Simulation summary

We ran PET-OMAD-S (machine-learned potential) on ordered Cs1.5Rb0.5KAs (space group P3m1, #156) and found that its formation enthalpy is -0.31 eV/atom.
We ran DFT (r2SCAN) on Rb2Sn2AsBi (space group P3m1, #156) and found that its strong-absorption onset (α = 10 μm⁻¹) is 1.480 eV, its reflectance R at λ = 589 nm is 38.55 %, its real refractive index (589 nm) is 3.842, its k at 589 nm is 1.250, its real refractive index (193 nm) is 0.838 and its k at 193 nm is 1.425.